Q: What does r2SCAN+rVV10 give for a polar o-phase (Pca21) HfO2 (011) film with 5 layers of metal ions and vacuum on both sides (bulk polarization along c, pristine surfaces) (remark: not checked against measurements; includes the effect of the field from its faces' net charge; it may have no barrier to the lower form; only metastable)?
A: The excess energy over the most stable geometry identified for the same slab is 34 meV per cation.